Computed values

rocksalt-structured AlN with 16.7% of its cation sites taken by Mg and 8.33% by Ta, zero stress, one Al₃₆Mg₈Ta₄N₄₈ special quasirandom structure (SQS)
functional: r²SCAN+rVV10
effective coordination number (ECN) of Al: 5.8
average length of bonds to Al: 2.036 Å
effective coordination number (ECN) of Ta: 5.8
average length of bonds to Ta: 2.063 Å
effective coordination number (ECN) of Mg: 5.9
average length of bonds to Mg: 2.131 Å

silicon, nearest-neighbor V_{Si}–V_{Si} pair, most stable geometry for each charge state
functional: DD-r²SCAN
remark: the spin is unsure
algebraically smallest eigenvalue of Pij, the elastic dipole tensor, in the 0 charge state (positive if the crystal expands): -40.0 eV
intermediate principal elastic dipole component, charge 0 (sign convention: positive = expansive): -5.6 eV
highest principal component of the elastic dipole tensor, P_max (charge state 0, positive for expansion of the host): -3.5 eV

water-solvated [AuCl(H₂O)] complex, linear, spin multiplicity 1
functional: ωB97M-V/SMD//B3LYP-D4 with no outer waters
WBI(Au–Cl): 0.53
Wiberg bond index between gold and the aqua ligand: 0.25

SnO2 (P42/mnm) with Nb on 2.08% of the Sn sites (5.7×10²⁰ cm⁻³), periodic array of neutral dopants, at the undoped r2SCAN lattice, no spin-orbit coupling
functional: LAK on r²SCAN geometries
remark: not checked against measurements; dopant states pin the Fermi level, so the carrier count is an estimate
height of the Fermi level above the conduction band bottom: 0.707 eV

InGaZnO₄ (amorphous, quench rate = 270 K/ps), In atom (with a share of the trapped electrons; neighbours O at 2.22, 2.32 and 2.34 Å; nearest metal Zn at 2.77 Å; 4.44 Å from the defect) at interstitial H (charge -1; as a hydroxyl; nearest metals Ga at 2.4 Å, In at 2.5 Å, Zn at 2.5 Å, In at 2.8 Å and In at 2.8 Å)
functional: LAK on r²SCAN geometries
remark: such values missed their lab check, which had only other elements; a learned potential made the glass; metals trap two of the electrons, and in HSE06 such forms are almost never as stable as charge +1; includes a lasting rearrangement of the glass
¹¹⁵In quadrupolar coupling constant C_Q: -320 MHz
electric-field-gradient (EFG) asymmetry η: 0.31

Mo((CH₃)₃CN)2Cl₂/Zn(C₂H₅)₂ thermal ALD process for Mo on Mo(110), doses: 10 Pa for 2 s then 100 Pa for 10 s, with 5 s purges
functional: a mean-field microkinetic model on rev-vdW-DF2 (worse than guessing on published processes)
remark: this model missed its lab check; the model has no sink for the precursor's carbon, so any that stays limits growth; no growth of Mo, with solid C favoured; that may be false, as this functional puts deposition too far uphill; the outcome rests on a by-product's vapour pressure, which is very unsure
net Mo loading per cycle at T = 100 °C: 0.00 atoms/nm²

gas-phase dissociative ionization e⁻ + Sn(CH2tBu)Cl3 → SnCl3⁺ + CH2tBu + 2 e⁻
functional: PBE0-D3(BJ)//ωB97X-D3(BJ)
remark: not checked against measurements
reaction threshold energy from thermochemistry at 0 K: 11.47 eV

Cu (111), bare, reaction HfCp(NMe2)3 → Hf(C5H5)(NMe2)2* + NMe2* (HfCp(NMe2)3 = (cyclopentadienyl)tris(dimethylamido)hafnium) at a full inhibitor layer of benzotriazole (bound by benzotriazole → C6H4N3* + ½ H2; 4.7 per nm²), less one molecule per cell,, in-plane cell area 1.48 nm²
functional: optB88-vdW//r²SCAN+rVV10
remark: not checked against measurements; a surface atom is drawn up, over an unknown barrier; from a constrained structure, not a true saddle; the inhibitors move aside, over an unknown barrier
ΔE‡ relative to the separated reactants: 1.83 eV
activation barrier from the adsorbed state: 2.88 eV
ΔETS, inhibited minus uninhibited surface, each at its best site: 2.23 eV

butanal adsorbed on amorphous SiO2 with 4.1 F per nm², adsorbed without dissociation, 0.69/nm²
functional: r²SCAN+rVV10
remark: one small patch, and a learned potential made the glass; the surface is metastable, as it has a lower form; at best metastable, as a reacted form is lower in r2SCAN+rVV10
shortest nonbonded C···O distance between adsorbate C and surface O: 2.78 Å

gas-phase dissociative ionization e⁻ + As(tBu)Cl2 → AsCl2 + tBu⁺ + 2 e⁻
functional: r²SCAN-D4//ωB97X-D3(BJ)
remark: not checked against measurements
reaction threshold energy from thermochemistry at 0 K: 8.96 eV

hydroxylated monoclinic HfO2(-111), with 2.3 terminal OH and 2.3 bridging OH per nm², N atom (in C6H18N3Zr; bonded to 2 C and Zr, and to Hf of the surface; one of 2 alike) of the adsorbed product of the step O-H* + Zr(NMe2)4 → O-Zr(NMe2)3* + HNMe2, coverage 0.76 per nm²
functional: PBEsol ΔSCF on r²SCAN+rVV10 geometries
remark: not checked against measurements; the product may have lower forms
ΔEb(N 1s) vs. gas-phase Zr[N(CH3)2]4 (N bonded to 2 C and Zr): 0.16 eV

gaseous FeCpH(CO)2, name: dicarbonyl(cyclopentadienyl)hydridoiron
functional: r²SCAN-D4//ωB97X-D3(BJ)
remark: not checked against measurements; the double hybrid and the other functionals disagree
AEA: 0.34 eV

transformation of HF plus GaCl₂(AsH₂)(H₂O) into AsH₃ plus GaFCl₂(H₂O) under aqueous conditions, solutes in molecular (undissociated) form, 1 M in pure water, implicit solvation only
functional: r²SCAN-D4/SMD//B3LYP-D4
remark: checked against only a few measurements; the continuum hydrates HF too weakly
Gibbs free energy of reaction at 25 °C: -34.3 kJ/mol

diffusion of the interstitial Cu along the Σ5 (310)[001] symmetric tilt grain boundary in rock-salt TiN
functional: r2SCAN meta-GGA
remark: not checked against measurements
defect segregation energy, E_seg, from the TiN bulk to the boundary (negative for attraction): -5.77 eV

an isolated pair of neutral S and Ar atoms, lowest electronic state found, the interaction energy over the bare nuclei's repulsion
functional: scalar-relativistic r²SCAN
remark: not checked against measurements
screening function at r = 0.45 Å: 0.102
screening function at r = 0.5 Å: 0.0849
screening function at r = 0.6 Å: 0.0620
screening function at r = 0.7 Å: 0.0476
screening function at r = 0.8 Å: 0.0369
screening function at r = 0.9 Å: 0.0278

hafnon (hafnium silicate), point defect Ti_{Hf}, most stable geometry for each charge state
functional: HSE06 hybrid DFT
remark: the supercell may bias an open shell's anisotropy; not checked against measurements
diagonal component of the isotropic elastic dipole tensor, P11 = P22 = P33 (charge state -1, EF at VBM, positive for lattice expansion): -0.9 eV